First-principles data

At the r2SCAN level, cerium oxide (CeO2) (Fm-3m, no. 225) (C1 fluorite lattice, fully relaxed shear along [100] on the (001) plane) (remark: this method missed its lab check; in r2SCAN an instability sets in before the peak) shows a theoretical shear strength at the first true-stress peak of 16.9 GPa and a theoretical shear strength normalised by the shear modulus of 0.308.